DFT results

- cubic Cs₂NaFeBr₆ (cesium sodium iron bromide) (space group Fm3̄m, no. 225): PET-OMat-S (machine-learned potential) (remark: not the ground state) formation energy -1.37 eV/atom
- rhombohedral CaBi₃Fe₃TiO₁₂ (space group R3, no. 146): BEEF-vdW (remark: doubtful: it includes the strain energy of another functional's geometry) formation energy -1.70 eV/atom
- Y2TaP3O (space group Immm): LAK (remark: doubtful: it includes the strain energy of another functional's geometry) formation energy -1.53 eV/atom
- tetragonal ordered TiTa₀.₅Nb₀.₅NiAl₅ (space group I4/mmm, no. 139): MACE-MPA-0 (machine-learned potential) formation energy -0.31 eV/atom
- monoclinic SnPt₃S₈ (tin platinum sulfide) (space group C2/m, no. 12): optB88-vdW (remark: doubtful: the reference from which the result counts may be unsound) formation energy -0.58 eV/atom
- Ni5TlP (space group P4/mmm): DFT-r2SCAN formation energy -0.16 eV/atom
- Ca2RuBiO6 (space group C2/m): MACE-MPA-0 (machine-learned potential) formation energy -1.97 eV/atom
- orthorhombic MgSc₃O (magnesium scandium oxide) (space group Cmmm, no. 65): DFT-PBEsol formation energy -1.29 eV/atom
- rhombohedral TiSn₂Se₆ (titanium tin selenide) (space group R3̄, no. 148): DFT (LDA) (remark: doubtful: it includes the strain energy of another functional's geometry) formation energy -0.55 eV/atom
- Ru5Co2Ni5 (space group C2/m): PET-OMat-S (machine-learned potential) formation energy 0.12 eV/atom
- trigonal HfPtVS₆ (hafnium platinum vanadium sulfide) (space group P3̄1c, no. 163): rev-vdW-DF2 formation energy -0.98 eV/atom
- orthorhombic ordered PbHgS₁.₅Te₀.₅ (space group Amm2, no. 38): DFT-HSE06 formation energy -0.26 eV/atom